First-principles data

DFT (LDA) run on LiAl2 [Fm-3m] finished: density of electronic states g(E) within roughly 0.2 eV on either side of the Fermi level = 0.360 states/eV per atom, average band velocity magnitude at EF = 11.02 10⁵ m/s, GH = 19.66 GPa, VRH-averaged elastic modulus E = 52.09 GPa, stiffness matrix element C11 = 69.24 GPa, stiffness matrix element C12 = 39.73 GPa
hybrid DFT (HSE06) run on ordered PbSnSe0.5S1.5 [Cmmm], +0.5% uniaxial deformation along [001] finished: mean atomic volume = 26.2 Å3/atom
DFT-PBEsol run on Ni9Al2Si [P4/mmm], at 6 GPa finished: density of electronic states g(E) within roughly 0.4 eV on either side of the Fermi level = 0.941 states/eV per atom
PET-OMat-S (machine-learned potential) run on FeTi2Ga2 [P4/mbm] finished: mean atomic volume = 15.0 Å3/atom
hybrid DFT (HSE06) run on Nb2O5 [Pnma] finished: calculated Eg^dir = 4.442 eV, median of the optical transition energies = 8.543 eV [measured: Nb2O5 (orthorhombic, Pbam): band gap = 3.5 eV]
DFT-PBEsol run on WMo2S6, 2D sheet finished: E_vac − E_CBM = 4.15 eV
mBEEF run on NaCl-type HgSe, at 1.5 gigapascals finished: density of electronic states g(E) within roughly 0.2 eV on either side of the Fermi level = 0.509 states/eV per atom, average band velocity magnitude at EF = 6.501 10⁵ m/s
DFT (r2SCAN) run on Li4MnPd5 [P4/mmm] (remark: not the ground state) finished: calculated bandgap = 0.00 eV